First-principles data

| Crystal | Symmetry | System | Theory | Remark | Result |
|---|---|---|---|---|---|
| Zr₃Al₃C₅ | P6₃/mmc, No. 194 | r2SCAN-relaxed structure | r2SCAN + Boltzmann transport with a constant relaxation time | this method missed its lab check on Hall coefficients for a constant mean free path; so anisotropic that a polycrystal's value can lie far from the mean; numerically unsure, as it hardly conducts in one direction | ordinary low-field Hall coefficient RH for B ∥ a at 295 K (negative for electrons) -6.50 ×10⁻¹⁰ m³/C; ordinary Hall coefficient R0 in the low-field limit (T = 295 K, H ∥ c, negative for electrons) -5.17 ×10⁻¹⁰ m³/C; directional mean of the ordinary Hall coefficient for ωcτ ≪ 1 at 295 K (RH < 0 for electrons) -6.06 ×10⁻¹⁰ m³/C |
| Bi₂Ir₂O₇ (bismuth iridate) | Fd3̄m, No. 227 | r2SCAN-relaxed structure | r2SCAN+SOC + Boltzmann transport with a constant mean free path | the same calculation in r2SCAN missed its lab check | ordinary Hall coefficient R0 in the weak-field limit at 295 K (negative for electron-like carriers) -2.89 ×10⁻¹⁰ m³/C |
| TiCu₄ | Pnma, No. 62 | r2SCAN cell and atomic positions, with c > a > b | HSE06 + Boltzmann transport with a constant mean free path | the same calculation in r2SCAN missed its lab check; a component's sign depends on the scattering that is assumed | ordinary low-field Hall coefficient RH for B ∥ a at 295 K (negative for electrons) -1.87 ×10⁻¹⁰ m³/C; ordinary low-field Hall coefficient RH for B ∥ b at 295 K (negative for electrons) 1.31 ×10⁻¹⁰ m³/C; ordinary Hall coefficient R0 in the low-field limit (T = 295 K, H ∥ c, negative for electrons) 1.64 ×10⁻¹⁰ m³/C; directional mean of the ordinary Hall coefficient for ωcτ ≪ 1 at 295 K (RH < 0 for electrons) 0.359 ×10⁻¹⁰ m³/C |
| Ti₂Pd₃ | Cmcm, No. 63 | crystal structure from r²SCAN, lattice constants ordered c < b < a | r2SCAN + Boltzmann transport with a constant relaxation time | this method missed its lab check on Hall coefficients for a constant mean free path; the mean Hall coefficient's sign depends on the scattering that is assumed | ordinary low-field Hall coefficient RH for B ∥ a at 295 K (negative for electrons) 1.63 ×10⁻¹⁰ m³/C; ordinary low-field Hall coefficient RH for B ∥ b at 295 K (negative for electrons) -2.00 ×10⁻¹⁰ m³/C; ordinary Hall coefficient R0 in the low-field limit (T = 295 K, H ∥ c, negative for electrons) -5.65 ×10⁻¹⁰ m³/C; directional mean of the ordinary Hall coefficient for ωcτ ≪ 1 at 295 K (RH < 0 for electrons) -2.01 ×10⁻¹⁰ m³/C |
| Ag (elemental silver) | - | - | RPBE + Boltzmann transport with electron-phonon scattering | the same calculation in r2SCAN missed its lab check on Hall coefficients for a constant mean free path | ordinary Hall coefficient R0 in the weak-field limit at 295 K (negative for electron-like carriers) -0.955 ×10⁻¹⁰ m³/C; phonon-limited Hall mobility μH at 295 K 44 cm2/V·s |
| BaSi (barium monosilicide) | Cmcm, No. 63 | structure optimized with r2SCAN, axes chosen so that b > a > c | r2SCAN+SOC + Boltzmann transport with a constant relaxation time | the same calculation in r2SCAN missed its lab check on Hall coefficients for a constant mean free path; the mean Hall coefficient's sign depends on the scattering that is assumed; so anisotropic that a polycrystal's value can lie far from the mean | ordinary low-field Hall coefficient RH for B ∥ a at 295 K (negative for electrons) -39.2 ×10⁻¹⁰ m³/C; ordinary low-field Hall coefficient RH for B ∥ b at 295 K (negative for electrons) 115 ×10⁻¹⁰ m³/C; ordinary Hall coefficient R0 in the low-field limit (T = 295 K, H ∥ c, negative for electrons) -14.6 ×10⁻¹⁰ m³/C; directional mean of the ordinary Hall coefficient for ωcτ ≪ 1 at 295 K (RH < 0 for electrons) 20.5 ×10⁻¹⁰ m³/C |
| LaNi2AsN | Cmcm | r2SCAN structure, axes a < c < b | HSE06 + Boltzmann transport with a constant relaxation time | the same calculation in r2SCAN missed its lab check on Hall coefficients for a constant mean free path; a component's sign depends on the scattering that is assumed | ordinary low-field Hall coefficient RH for B ∥ a at 295 K (negative for electrons) 1.50 ×10⁻¹⁰ m³/C; ordinary low-field Hall coefficient RH for B ∥ b at 295 K (negative for electrons) 1.95 ×10⁻¹⁰ m³/C; ordinary Hall coefficient R0 in the low-field limit (T = 295 K, H ∥ c, negative for electrons) 0.310 ×10⁻¹⁰ m³/C; directional mean of the ordinary Hall coefficient for ωcτ ≪ 1 at 295 K (RH < 0 for electrons) 1.25 ×10⁻¹⁰ m³/C |
| LuAu₂ | I4/mmm, No. 139 | - | r2SCAN + Boltzmann transport with electron-phonon scattering | this method missed its lab check on Hall coefficients for a constant mean free path | ordinary low-field Hall coefficient RH for B ∥ a at 295 K (negative for electrons) -1.87 ×10⁻¹⁰ m³/C; ordinary Hall coefficient R0 in the low-field limit (T = 295 K, H ∥ c, negative for electrons) 2.26 ×10⁻¹⁰ m³/C; directional mean of the ordinary Hall coefficient for ωcτ ≪ 1 at 295 K (RH < 0 for electrons) -0.491 ×10⁻¹⁰ m³/C; 295 K Hall mobility calculated from directional means (phonon scattering only) 6.1 cm2/V·s |
| ZrCl (zirconium monochloride) | R3̄m, No. 166 | - | r2SCAN + Boltzmann transport with electron-phonon scattering | this method missed its lab check on Hall coefficients for a constant mean free path; without dispersion, so weakly bound layers or chains may lie too far apart; the lattice has imaginary phonons at 295 K in one or more functionals; so anisotropic that a polycrystal's value can lie far from the mean; numerically unsure, as it hardly conducts in one direction; the functionals disagree on the Hall coefficient's sign | ordinary low-field Hall coefficient RH for B ∥ a at 295 K (negative for electrons) -51.8 ×10⁻¹⁰ m³/C; ordinary Hall coefficient R0 in the low-field limit (T = 295 K, H ∥ c, negative for electrons) 114 ×10⁻¹⁰ m³/C; directional mean of the ordinary Hall coefficient for ωcτ ≪ 1 at 295 K (RH < 0 for electrons) 3.36 ×10⁻¹⁰ m³/C |
| HfPtAl | P6̄2c, No. 190 | r2SCAN-relaxed structure | PBEsol + Boltzmann transport with a constant relaxation time | the same calculation in r2SCAN missed its lab check on Hall coefficients for a constant mean free path; so anisotropic that a polycrystal's value can lie far from the mean | ordinary low-field Hall coefficient RH for B ∥ a at 295 K (negative for electrons) 1.98 ×10⁻¹⁰ m³/C; ordinary Hall coefficient R0 in the low-field limit (T = 295 K, H ∥ c, negative for electrons) 61.4 ×10⁻¹⁰ m³/C; directional mean of the ordinary Hall coefficient for ωcτ ≪ 1 at 295 K (RH < 0 for electrons) 21.8 ×10⁻¹⁰ m³/C |
| ZrSn2 | Fddd | axes a < b < c | r2SCAN + Boltzmann transport with electron-phonon scattering | this method missed its lab check on Hall coefficients for a constant mean free path | ordinary low-field Hall coefficient RH for B ∥ a at 295 K (negative for electrons) -0.785 ×10⁻¹⁰ m³/C; ordinary low-field Hall coefficient RH for B ∥ b at 295 K (negative for electrons) -1.82 ×10⁻¹⁰ m³/C; ordinary Hall coefficient R0 in the low-field limit (T = 295 K, H ∥ c, negative for electrons) -1.70 ×10⁻¹⁰ m³/C; directional mean of the ordinary Hall coefficient for ωcτ ≪ 1 at 295 K (RH < 0 for electrons) -1.44 ×10⁻¹⁰ m³/C; 295 K Hall mobility calculated from directional means (phonon scattering only) 9.2 cm2/V·s |
| LaCu₂ | P6/mmm, No. 191 | r2SCAN-relaxed structure | HSE06 + Boltzmann transport with a constant mean free path | the same calculation in r2SCAN missed its lab check; the mean Hall coefficient's sign depends on the scattering that is assumed | ordinary low-field Hall coefficient RH for B ∥ a at 295 K (negative for electrons) 0.203 ×10⁻¹⁰ m³/C; ordinary Hall coefficient R0 in the low-field limit (T = 295 K, H ∥ c, negative for electrons) -0.212 ×10⁻¹⁰ m³/C; directional mean of the ordinary Hall coefficient for ωcτ ≪ 1 at 295 K (RH < 0 for electrons) 0.065 ×10⁻¹⁰ m³/C |